Formula	Space group	System	Functional	Distance from the Ta atom to its nearest neighbour, As (charge +2) [Å]	Displacement of the Ta atom from the lattice site (charge +2) [Å]	Distance from the Ta atom to its nearest neighbour, As (charge +1) [Å]	Displacement of the Ta atom from the lattice site (charge +1) [Å]	Distance from the Ta atom to its nearest neighbour, As (charge 0) [Å]	Displacement of the Ta atom from the lattice site (charge 0) [Å]
ordered Ga0.875Al0.125As	F-43m, cubic	Ta dopant on a Ga site (Ta(Ga)), an ordered alloy, on the 4a site with 4 As neighbours at a mean 2.46 Å	DD-RSH-CAM	2.47	0.08	2.49	0.06	2.51	0.01